{"compound": "PbZnTe2", "space_group": "P3m1", "method": "r2SCAN+rVV10", "volume [Å³ per atom]": 32.0}
{"compound": "NaIrCdH6", "space_group": "F-43m", "method": "r2SCAN meta-GGA", "volume [Å³ per atom]": 9.3}
{"compound": "MgPtAl2", "space_group": "Fm-3m", "method": "r2SCAN meta-GGA", "volume [Å³ per atom]": 15.2}
{"compound": "NaVWO6", "space_group": "P1", "method": "DFT-LDA", "volume [Å³ per atom]": 11.4}
{"compound": "ScSn", "space_group": "I41/amd", "method": "r2SCAN meta-GGA", "volume [Å³ per atom]": 23.8}
{"compound": "Cs3Be2I7", "space_group": "P63", "method": "r2SCAN+rVV10", "volume [Å³ per atom]": 45.9}
{"compound": "SnP2O4F5", "space_group": "I4/m", "method": "r2SCAN+rVV10", "volume [Å³ per atom]": 16.9}
{"compound": "Li2PtP2", "space_group": "P4/mbm", "method": "r2SCAN meta-GGA", "volume [Å³ per atom]": 14.9}